Calculated properties

the reaction C2H6* → C2H5* + H* on Si/Ti-terminated C54-TiSi2(131) (axes a < b < c); harmonic transition-state theory on r²SCAN+rVV10//rev-vdW-DF2 (remark: the same calculation in rev-vdW-DF2 missed its lab check on barriers; the barrier may be too low, as DFT didn't follow the whole path); log₁₀ of the forward rate constant kf (s⁻¹) at 200 °C: 3.3; log₁₀ of the forward rate constant kf (s⁻¹) at 300 °C: 4.7; log₁₀ of the forward rate constant kf (s⁻¹) at 400 °C: 5.7; log10 of the reverse rate constant in s⁻¹ at 300 °C, per site at unit coverages: 7.5; log10 of the reactive uptake coefficient per gas-surface collision at T = 300 °C: -4.9
a 4-atom Al cluster on hydroxylated monoclinic HfO2(-111), with 2.3 terminal OH and 2.3 bridging OH per nm², lowest heaped or upright form; r²SCAN+rVV10; shortest Al-Al distance in the cluster: 2.42 Å; distance to the nearest surface O atom: 1.82 Å; net atomic charge summed over the cluster, Bader method: 1.68 e; cluster-projected net spin moment, Hirshfeld scheme: 0.0 μ_B; binding energy of the cluster to the surface, relative to the free cluster in the same frozen geometry (positive if bound): 4.99 eV